First-principles data

crystal, case, functional, remark, result
amorphous In-Ga-Zn oxide (In:Ga:Zn = 3:1:2), "O atom (bonded to 3 In and 1 Zn; 2.89 Å from the defect) at an O vacancy with one H 4.4 Å away (charge -1; as H on metal; the missing O was bonded to 3 In; the metals nearest to the vacant site are In at 1.5 Å, In at 2.2 Å, Ga at 2.5 Å, In at 2.7 Å and In at 3.5 Å)", HSE06 on r²SCAN geometries, "such values missed their lab check; a learned potential made the glass; it may ionize in a larger cell; metals trap two of the electrons, and in HSE06 such forms are almost never as stable as charge +1; includes a lasting rearrangement of the glass", ¹⁷O QCC (C_Q) 2.01 MHz
the gas-phase insertion YCl3 + SiF2 → Y(SiClF2)Cl2, -, CCSD(T)//ωB97X-D3(BJ), "the same calculation in ωB97M-V missed its lab check on activation energies; its basis overbinds saddles with such heavy atoms, so the barrier is probably too low", enthalpic barrier at 298 K from infinitely separated reactants along the singlet reaction path -20.3 kJ/mol
reaction Ru(Me-amd)2(CO)* → Ru(Me-amd)2* + CO* on Al/Ru-terminated RuAl(110), "Me-amd: N,N'-dimethylacetamidinate", r²SCAN+rVV10//rev-vdW-DF2, "the same calculation in rev-vdW-DF2 missed its lab check; the saddle has no imaginary mode on a rigid slab; the barrier may be too low, as DFT didn't follow the whole path; the slab's lower magnetic state isn't used", barrier height from the adsorbed reactant to the transition state 0.17 eV
amorphous 4:1:1 indium-gallium-zinc oxide, "Zn atom (bonded to 5 O; 3.18 Å from the defect) at interstitial H (charge -1; as H on metal; nearest metals Zn at 1.7 Å, In at 1.9 Å, In at 3.1 Å, Zn at 3.2 Å and In at 3.2 Å)", HSE06 on r²SCAN geometries, such values missed their lab check; a learned potential made the glass; usually not the lowest form at this charge, ⁶⁷Zn quadrupole coupling constant (C_Q) 12.0 MHz